Computed values

Compound & Functional & Remark & Mo-Si distance (new bond in the first product) [Å] & Mo-Si Mayer bond order (new bond in the first product) & Hirshfeld charge on the Mo in the first product [e] \\
\hline
gas-phase silylation Mo(CH2CHCH2)Cp(CO)2 + SiH2Cl2 → Mo(SiHCl2)Cp(CO)2 + CH3CHCH2 & ωB97X-D3(BJ) & an atom bridges the metal and another atom in the product & 2.28 & 1.17 & 0.24 \\